With MACE-MPA-0 (machine-learned potential), we obtain for AgNi3SbSn2 [#8] (-1.5% biaxial strain in the (100) plane) a strain energy per atom of 3.239 meV atom⁻¹ and an avg. in-plane stress (+ = tension) of -1.942 GPa. Calculations on Al6CuRu2 [#12] (-1.2% uniaxial strain along [100]) with SevenNet-l3i5 (machine-learned potential) (remark: doubtful: it relaxed to a cell whose proportions differ from the given one's by over 8%) yield a strain energy per atom of 0.809 meV atom⁻¹ and an applied uniaxial stress (σ > 0 for tension) of -1.510 GPa. With r2SCAN, we obtain for GeIr3La4 [#25] (at 6 GPa) a D(E) averaged from about 0.2 eV below to about 0.2 eV above E_F of 0.499 states/eV per atom. With r2SCAN, we obtain for 4H-SiC [P63mc] an average electron effective mass of 0.35 m0. When it is measured, the electron mass is 0.36 m_e (4H, conductivity).